Simulation summary

orthorhombic BaCeO3(010) on cubic SnTe(100) was studied in r2SCAN+rVV10, where its work of separation equals 0.795 J/m², its shortest distance across equals 2.13 Å and its interface dipole equals -1.99 eV. Within r2SCAN+rVV10 with HSE06 band edges, the 2D heterostructure CH/In2Se3-down is found to have an electron barrier from the lower sheet into the upper of 2.93 eV. Within r2SCAN+rVV10, trigonal MgBr2(0001) on cubic GaAs(100), fit 4 is found to have a work of separation of 0.185 J/m², a shortest distance across of 3.36 Å and an interface dipole of -0.192 eV. β-Al0.25In0.25Ga1.5O3/β-AlIn0.25Ga0.75O3 on β-Ga2O3(010) was studied in a dielectric-dependent hybrid + SOC (remark: this method failed a lab check: barrier for holes), where its hole barrier from the first layer into the second equals 0.0948 eV.